Simulation summary

r²SCAN run on PbHgTeO6 (space group #163) finished: ⟨q_Bader⟩(Pb) = 2.18 e, ⟨q_Bader⟩(Hg) = 1.25 e, ⟨q_Bader⟩(Te) = 3.37 e, ⟨q_Bader⟩(O) = -1.13 e
r²SCAN run on Sr3IrAu (space group C2/m) finished: ⟨q_Bader⟩(Sr) = 1.13 e, ⟨q_Bader⟩(Ir) = -1.58 e, ⟨q_Bader⟩(Au) = -1.80 e
r²SCAN run on Fe2MnSn (space group #107) finished: ⟨q_Bader⟩(Fe) = -0.02 e, ⟨q_Bader⟩(Mn) = 0.38 e, ⟨q_Bader⟩(Sn) = -0.34 e
r2SCAN+rVV10 run on CsNaPtSb2 (space group #63) finished: ⟨q_Bader⟩(Cs) = 0.69 e, ⟨q_Bader⟩(Na) = 0.83 e, ⟨q_Bader⟩(Pt) = -0.89 e, ⟨q_Bader⟩(Sb) = -0.32 e
r²SCAN run on Rh2PtSn4 (space group R-3m) finished: ⟨q_Bader⟩(Rh) = -0.81 e, ⟨q_Bader⟩(Pt) = -0.99 e, ⟨q_Bader⟩(Sn) = 0.65 e
r²SCAN run on La2CoGe3 (space group #69) finished: ⟨q_Bader⟩(La) = 1.51 e, ⟨q_Bader⟩(Co) = -0.47 e, ⟨q_Bader⟩(Ge) = -0.85 e
r²SCAN run on Sr2IrAgN (space group P4/mmm) finished: ⟨q_Bader⟩(Sr) = 1.37 e, ⟨q_Bader⟩(Ir) = -0.44 e, ⟨q_Bader⟩(Ag) = -0.98 e, ⟨q_Bader⟩(N) = -1.33 e
r2SCAN+rVV10 run on CsAlP2Se3S4 (space group #5) finished: ⟨q_Bader⟩(Cs) = 0.84 e, ⟨q_Bader⟩(Al) = 2.32 e, ⟨q_Bader⟩(P) = 1.11 e, ⟨q_Bader⟩(Se) = -0.51 e, ⟨q_Bader⟩(S) = -0.96 e
r2SCAN+rVV10 run on BaMg2As2 (space group Fddd) finished: ⟨q_Bader⟩(Ba) = 1.37 e, ⟨q_Bader⟩(Mg) = 1.58 e, ⟨q_Bader⟩(As) = -2.27 e
r²SCAN run on RbK2Zn2F7 (space group I4/mmm) finished: ⟨q_Bader⟩(Rb) = 0.90 e, ⟨q_Bader⟩(K) = 0.89 e, ⟨q_Bader⟩(Zn) = 1.51 e, ⟨q_Bader⟩(F) = -0.81 e
r²SCAN run on TaCuZn2 (space group #99) finished: ⟨q_Bader⟩(Ta) = 0.66 e, ⟨q_Bader⟩(Cu) = -0.46 e, ⟨q_Bader⟩(Zn) = -0.10 e
r2SCAN+rVV10 run on Sr6PtSb2 (space group #189) finished: ⟨q_Bader⟩(Sr) = 1.24 e, ⟨q_Bader⟩(Pt) = -3.09 e, ⟨q_Bader⟩(Sb) = -2.16 e